Computed values

## Mg5PdZn2 (Fmmm, orthorhombic), neutral vacant Mg site (6-fold site), 32-atom host supercell
HISS results
average DOS within approximately ±0.4 eV of the Fermi level: 0.284 states/eV per atom

## Mo3P7Ta2W2 (P3m1, trigonal), Hf replacing W (site 1 of 2), 1 in every 8 substituted
optB88-vdW results
average DOS within approximately ±0.4 eV of the Fermi level: 0.348 states/eV per atom

## GeHf2 (I4/mcm, tetragonal)
HSE results
average DOS within approximately ±0.4 eV of the Fermi level: 0.297 states/eV per atom

## TiTaW (P3m1)
r²SCAN+rVV10 results
average DOS within approximately ±0.4 eV of the Fermi level: 1.052 states/eV per atom